Compound; Symmetry; Theory; Spectral reflectance R(λ) at 450 nm [%]; Spectral reflectance R(λ) at 550 nm [%]; Spectral reflectance R(λ) at 633 nm [%]; Spectral reflectance R(λ) at 650 nm [%]
NbCoTe₂; P2₁/c; r²SCAN+rVV10; 43; 43; 42; 42
Ga₄Pd₂Sc₃; C2/m; r²SCAN; 43; 50; 54; 55
Zn₄RhNi₅; P4/mmm; r²SCAN; 54; 64; 68; 68
Zn₂HfGe; P4/mmm; r²SCAN; 60; 54; 53; 53
Zn₃Cu₃Rh₂; Pmmm; r²SCAN; 53; 55; 56; 57
TmAsSe; Pnma; r²SCAN; 33; 47; 49; 50
NiFe₂Si; I4/mmm; r²SCAN; 51; 58; 61; 61
Rh₂NiSe₄; C2/m; r²SCAN; 46; 49; 51; 51
Nb₂Ti₃Ge₃; P6₃/mcm; r²SCAN; 47; 53; 55; 55
AgCrTi; P4/nmm; r²SCAN; 54; 58; 60; 61
Y5Ru4Zn; P4/mmm; r²SCAN; 38; 46; 50; 51
Sn₂Mg₃Sr; C2/m; r²SCAN; 58; 56; 55; 54
Co2ZnAl3; P4/mmm; r²SCAN; 50; 55; 56; 57
Mg3Zn11; Immm; r²SCAN; 81; 78; 74; 74
In₃Zn₈La₃; Immm; r²SCAN; 60; 63; 64; 64
Al₄Y₃Ge₂; C2/m; r²SCAN; 49; 54; 58; 58